Simulation summary

1. Mg4FeRh5 (P4/mmm): LDA N(E) within ~0.4 eV of EF 0.751 states/eV per atom, spin polarization near EF 3.91 %, maximum site-projected spin moment 3.017 Bohr magnetons
2. Ca6O5F (C2/m, No. 12): GGA-PBEsol Debye temperature from elastic constants 628.5 K
3. ZrNiGe half-Heusler: MACE-MPA-0 (machine-learned potential) lowest zone-center optical phonon frequency (negative if imaginary) 207.0 1/cm
4. SrCa4Mg (P4/mmm), (101) surface, 11.6 Å film: HSE06 (remark: doubtful: it includes the strain energy of another functional's geometry) specific surface energy 0.54 J/m2